crystal, space group, theory, a [angstrom], cell length b [angstrom], lattice constant c [angstrom], calculated density [g/cm³], mean distance to the closest neighbouring atom [angstrom], mean Mn–neighbor distance (7 nearest neighbors) [angstrom], measured
Mn3B4, C2/m, DFT-r2SCAN, 4.204, 12.88, 2.943, 6.071, 1.934, 2.210, "Mn3B4 (Ta3B4 type, Immm): density = 5.99 g/cm³ (X-ray density, X-ray diffraction)"